Simulation summary

BiEu2Sb2 (Immm, #71) by r2SCAN meta-GGA -> net magnetization 2.73 μ_B/atom
Cu2EuSi2 (I4/mmm, #139), at 4 gigapascals by rMS-RPBEl -> net magnetization 1.34 μ_B/atom